Calculated properties

Crystal & Space group & Theory & Remark & Formation energy from the elements [eV/atom] \\
\hline
Cu2HgSiSe4 & I-4 & PBE+D3(BJ) & doubtful: it includes the strain energy of another functional's geometry & -0.22 \\